DFT results

r2SCAN+rVV10 predicts that a-B₆₂N₃₈ (mass density 2.510 g cm⁻³) (remark: a learned potential made the glass) has a mean coordination of 3.65, a mean bond length of 1.572 Å, a formation energy of -0.608 eV/atom and a pressure of -1.4 GPa.